{"formula": "ordered Mg0.5Cd0.5Te", "sg": "P-4m2, #115", "case": "(001) biaxial strain, ε∥ = +3%, ε⊥ = 0", "xc": "r2SCAN+D3(BJ)", "E_strain [meV per atom]": 15.07, "mean biaxial stress (tension positive) [GPa]": 2.329}
{"formula": "Rb4TlBr5", "sg": "I4, #79", "xc": "HSE06", "compression modulus [GPa]": 13}
{"formula": "Ag2Al2SO3", "sg": "Pc, #7", "xc": "LDA", "enthalpy of formation [eV per atom]": -1.78}
{"formula": "Ca3SSe2", "sg": "P-3m1, #164", "xc": "r²SCAN", "softest optical mode frequency at q = 0 (negative if unstable) [cm⁻¹]": 99.02, "orientation-averaged phonon thermal conductivity at room temperature [W/(m K)]": 8.926, "κL (⊥ c, 300 K) [W/(m K)]": 9.344, "c-axis lattice thermal conductivity at room temperature [W/(m K)]": 8.089, "average κL at room temperature (isotopically pure) [W/(m K)]": 9.466}